Simulation summary

DFT-HSE06 gives intermetallic ZnAg in #129 (remark: doubtful: the k-mesh, or the interpolation on it, may be too coarse) a density of electronic states g(E) within roughly 0.2 eV on either side of the Fermi level of 0.217 states/eV per atom and an average Fermi velocity of 13.00 10⁵ m/s.
DFT-PBEsol gives Ba₂GaSbO₆ in #225 a Voigt-Reuss-Hill Poisson ratio ν_VRH of 0.255, a longitudinal wave velocity of the polycrystalline aggregate of 6.151 km/s, a transverse acoustic velocity v_T in polycrystalline form of 3.525 km/s and a θ_D from the mean sound velocity of 496.1 K.
r2SCAN+D4 predicts that ordered Mg₀.₄Cd₀.₆Te in #119 (under uniaxial strain of +2.4% in the [100] direction) has a static k value of 9.1.
r2SCAN+rVV10 predicts that K₂MnCl₅Br in #107 has a volume per atom of 25.1 Å^3/atom.
DFT-HSE06 gives barium silver copper antimonide (Ba₂AgCuSb₂) in #187 a formation energy from the elements of -0.89 eV/atom.
DFT-HSE06 gives HfZr2 in I4/mmm a theoretical band gap E_g of 0.00 eV. Experiment gives HfZr2 (phase not stated) a band gap of 0 eV (a metal, no gap).
DFT-r2SCAN predicts that BaPb2V6O18 in C2 (remark: without LO-TO splitting) has a highest optical phonon frequency at Γ of 983 cm⁻¹.
DFT-HSE06 gives yttrium scandium aluminum nitride (YSc₂AlN₄) in #166 a min. optical phonon freq. at Γ (imag. as negative) of 138.1 cm⁻¹.